bare NiSi(010), in the setting Pnma, whose b is the shortest axis, surface Ni atom (bonded to 4 Si, and to Cl of the adsorbate; 0.2 Å above the adsorbate-free surface's top heavy atom; one of 2 alike) beside reacted WOCl4 (split into Cl3OW (on Ni and Si) and Cl (on Si)), coverage 0.89 per nm² by RPBE ΔSCF on r2SCAN+rVV10 geometries (remark: its lab check passed, but had no case like this; the thin slab distorts; the surface is metastable, as it has a lower form; other products may be lower) => Ni 2p3/2 chemical shift referenced to the substrate's own Ni 2p3/2 line -0.89 eV